First-principles data

* MoI adsorbed on Mo(321): rev-vdW-DF2 (remark: some starts fell apart, so it may be short-lived) shortest bond from adsorbate Mo to surface Mo 2.40 Å, shortest bond from adsorbate I to surface Mo 2.87 Å, Mo-I bond length within the adsorbate 2.90 Å
* MoN(PF3)2 adsorbed on the Mo/N-terminated (001) surface of β-Mo2N: rev-vdW-DF2 shortest bond from adsorbate Mo to surface Mo 2.57 Å, shortest bond from adsorbate F to surface Mo 2.25 Å, shortest bond from adsorbate P to surface Mo 2.84 Å, shortest bond from adsorbate N to surface Mo 1.95 Å, longest Mo-P bond length within the adsorbate 2.30 Å, longest F-P bond length within the adsorbate 1.78 Å